Computed values

Q: What does r2SCAN give for GaAlO3 (Pna21)?
A: The compression modulus is 210 GPa.